r²SCAN predicts that Cu₃Si₂B₂ in R3̄, #148 (spin-unpolarized) has a mass per unit volume of 5.00 g/cc, an atomisation energy per atom of 4.60 eV atom⁻¹ and a D(EF) of 0.155 per eV per atom. r²SCAN gives Ca₂OSe in P4/nmm, #129 a mass per unit volume of 3.14 g/cc and an atomisation energy per atom of 4.86 eV atom⁻¹. r²SCAN gives Nb₂VMn₆ in P1, #1 a mass per unit volume of 7.29 g/cc, an energy relative to the most stable decomposition products of 100 meV per atom, an atomisation energy per atom of 4.08 eV atom⁻¹ and a D(EF) of 0.78 per eV per atom. r²SCAN predicts that AlMo₃N₅ in C222₁, #20 has a mass per unit volume of 7.05 g/cc, an energy relative to the most stable decomposition products of 47 meV per atom, an atomisation energy per atom of 5.69 eV atom⁻¹ and a D(EF) of 0.07 per eV per atom. r²SCAN predicts that Cr6PdGa4 in P4/mmm has a mass per unit volume of 7.65 g/cc, an energy relative to the most stable decomposition products of 40 meV per atom, an atomisation energy per atom of 3.46 eV atom⁻¹ and a D(EF) of 0.30 per eV per atom. r²SCAN+rVV10 gives Hf₂P in P6̄2m, #189 a mass per unit volume of 12.18 g/cc, an atomisation energy per atom of 6.67 eV atom⁻¹ and a D(EF) of 0.631 per eV per atom. r²SCAN predicts that Mo3Ge2 in I4/mcm has a mass per unit volume of 9.57 g/cc, an energy relative to the most stable decomposition products of 86 meV per atom, an atomisation energy per atom of 5.00 eV atom⁻¹ and a D(EF) of 0.55 per eV per atom. r²SCAN+rVV10 predicts that Hf₂Si₃Bi₂ in P1̄, #2 has a mass per unit volume of 9.31 g/cc, an energy relative to the most stable decomposition products of 89 meV per atom, an atomisation energy per atom of 5.12 eV atom⁻¹ and a D(EF) of 0.35 per eV per atom. r²SCAN+U gives MnFe₂F₈ in Cmmm, #65 a mass per unit volume of 3.57 g/cc and an energy relative to the most stable decomposition products of 20 meV per atom. r²SCAN+rVV10 gives Fe₄S₃ in P4/nmm, #129 a mass per unit volume of 4.36 g/cc, an energy relative to the most stable decomposition products of 64 meV per atom, an atomisation energy per atom of 4.52 eV atom⁻¹ and a D(EF) of 0.10 per eV per atom. r²SCAN predicts that ordered In₀.₅Ga₀.₅O in P2₁/m, #11 has a mass per unit volume of 6.33 g/cc, an energy relative to the most stable decomposition products of 37 meV per atom, an atomisation energy per atom of 4.38 eV atom⁻¹ and a D(EF) of 0.08 per eV per atom. r²SCAN gives La₃B₂ in C2/m, #12 a mass per unit volume of 5.89 g/cc, an atomisation energy per atom of 5.12 eV atom⁻¹ and a D(EF) of 0.46 per eV per atom. r²SCAN predicts that ordered W₀.₅Mo₀.₅N₂ in P2₁2₁2₁, #19 has a mass per unit volume of 7.72 g/cc and an atomisation energy per atom of 5.69 eV atom⁻¹. r²SCAN predicts that SrTa3O4 in P4mm has a mass per unit volume of 10.59 g/cc, an energy relative to the most stable decomposition products of 90 meV per atom, an atomisation energy per atom of 7.11 eV atom⁻¹ and a D(EF) of 0.34 per eV per atom. r²SCAN+rVV10 gives LaAl₃Te₆ in P4/ncc, #130 a mass per unit volume of 4.92 g/cc, an energy relative to the most stable decomposition products of 12 meV per atom and an atomisation energy per atom of 3.90 eV atom⁻¹. rev-vdW-DF2 predicts that C42H22O2N6S8 in P-1 has a mass per unit volume of 1.70 g/cc and an energy relative to the most stable decomposition products of 264 meV per atom. r²SCAN+rVV10 gives Ti2AsF in Pc a mass per unit volume of 5.20 g/cc, an energy relative to the most stable decomposition products of 78 meV per atom, an atomisation energy per atom of 5.28 eV atom⁻¹ and a D(EF) of 0.43 per eV per atom. r²SCAN predicts that Mg₂Ga₂O₅ in Pmma, #51 has a mass per unit volume of 4.97 g/cc, an energy relative to the most stable decomposition products of 33 meV per atom and an atomisation energy per atom of 5.08 eV atom⁻¹. r²SCANh gives Na₃PbSe in R3̄m, #166 a mass per unit volume of 4.17 g/cc and an energy relative to the most stable decomposition products of 47 meV per atom. r²SCAN gives TiMoAl₆ in P4/mmm, #123 a mass per unit volume of 4.19 g/cc, an energy relative to the most stable decomposition products of -1 meV per atom, an atomisation energy per atom of 4.38 eV atom⁻¹ and a D(EF) of 0.22 per eV per atom. r²SCAN+U gives BaCuFeF6 in P21/c a mass per unit volume of 4.89 g/cc, an energy relative to the most stable decomposition products of 65 meV per atom and a D(EF) of 0.20 per eV per atom. r²SCAN gives Cs₃GeTeS₃ in C2/m, #12 a mass per unit volume of 3.46 g/cc, an energy relative to the most stable decomposition products of 55 meV per atom and an atomisation energy per atom of 3.21 eV atom⁻¹. r²SCAN+U+rVV10 gives LaVF₇ in P2₁/c, #14 a mass per unit volume of 4.44 g/cc and an energy relative to the most stable decomposition products of 6 meV per atom. r²SCAN predicts that Hf₃MoN₆ in Pna2₁, #33 has a mass per unit volume of 9.15 g/cc, an energy relative to the most stable decomposition products of 112 meV per atom and an atomisation energy per atom of 6.68 eV atom⁻¹. r²SCAN+U predicts that Ni₂IrO₅ in C2/c, #15 has a mass per unit volume of 7.87 g/cc, an energy relative to the most stable decomposition products of 57 meV per atom and a D(EF) of 0.39 per eV per atom. r²SCAN gives Th₂CoC₂ in I4/mmm, #139 a mass per unit volume of 10.31 g/cc, an energy relative to the most stable decomposition products of -33 meV per atom, an atomisation energy per atom of 6.74 eV atom⁻¹ and a D(EF) of 0.38 per eV per atom. r²SCAN predicts that GaSiBO₅ in P1, #1 has a mass per unit volume of 3.74 g/cc, an energy relative to the most stable decomposition products of 54 meV per atom and an atomisation energy per atom of 6.03 eV atom⁻¹. r²SCAN+rVV10 gives SnNb₂O₇ in Cmmm, #65 a mass per unit volume of 5.28 g/cc, an energy relative to the most stable decomposition products of 154 meV per atom and an atomisation energy per atom of 6.18 eV atom⁻¹. r²SCAN predicts that Sr₅Sb₄ in Cmce, #64 (spin-unpolarized) has a mass per unit volume of 4.76 g/cc and an atomisation energy per atom of 3.38 eV atom⁻¹. r²SCAN+U predicts that BiCuO₃ in R3c, #161 has a mass per unit volume of 9.05 g/cc and an energy relative to the most stable decomposition products of 116 meV per atom. r²SCAN predicts that Be₃SiB₂ in I4̄2d, #122 has a mass per unit volume of 2.48 g/cc, an energy relative to the most stable decomposition products of 4 meV per atom and an atomisation energy per atom of 4.80 eV atom⁻¹. r²SCAN gives EuNi₃N₃ in P4/nmm, #129 a mass per unit volume of 5.27 g/cc, an energy relative to the most stable decomposition products of 204 meV per atom, an atomisation energy per atom of 4.51 eV atom⁻¹ and a D(EF) of 0.59 per eV per atom.